VF2 [Pmn2_1] (temperature: 300) was studied in Boltzmann equation in r²SCAN+U, where its r2SCAN+U average phonon linewidth-to-frequency ratio at 300 K equals 1.4 % and its proportion of κ_lat due to intermode phonon tunnelling at 300 K (Boltzmann transport, r²SCAN+U) equals 10.00 %.
Within Boltzmann equation in r²SCAN+U, AgPb2Cu2V3O12 [I4_1/a] (temperature: 300) is found to have a r2SCAN+U average phonon linewidth-to-frequency ratio at 300 K of 7.4 % and a relative coherence contribution to the lattice thermal conductivity at 300 K (r2SCAN+U) of 79 %.
Lu2Mo2O7 [I4_1/a] (temperature: 300) was studied in Boltzmann equation in r²SCAN+U, where its r2SCAN+U average phonon linewidth-to-frequency ratio at 300 K equals 18.3 %.
Within Boltzmann equation in r²SCAN+U, Ca3VO4 [Pm-3m] (temperature: 300) is found to have a r2SCAN+U average phonon linewidth-to-frequency ratio at 300 K of 3.6 % and a proportion of κ_lat due to intermode phonon tunnelling at 300 K (Boltzmann transport, r²SCAN+U) of 2.18 %.
Within Boltzmann equation in r²SCAN+U, Fe2GeO5 [Imm2] (temperature: 300) is found to have a r2SCAN+U average phonon linewidth-to-frequency ratio at 300 K of 1.4 % and a proportion of κ_lat due to intermode phonon tunnelling at 300 K (Boltzmann transport, r²SCAN+U) of 1.62 %.
Within Boltzmann equation in r²SCAN+U, Y2NiGeO6 [P2_1/c] (temperature: 300) is found to have a r2SCAN+U average phonon linewidth-to-frequency ratio at 300 K of 1.9 % and a proportion of κ_lat due to intermode phonon tunnelling at 300 K (Boltzmann transport, r²SCAN+U) of 6.80 %.
Ag2BiNi2V3O12 [I4_1/acd] (temperature: 300) was studied in Boltzmann equation in r²SCAN+U, where its r2SCAN+U average phonon linewidth-to-frequency ratio at 300 K equals 6.3 % and its relative coherence contribution to the lattice thermal conductivity at 300 K (r2SCAN+U) equals 70 %.
Ni2O3 [P2/m] (temperature: 300) was studied in Boltzmann equation in r²SCAN+U, where its r2SCAN+U average phonon linewidth-to-frequency ratio at 300 K equals 0.8 % and its proportion of κ_lat due to intermode phonon tunnelling at 300 K (Boltzmann transport, r²SCAN+U) equals 1.72 %.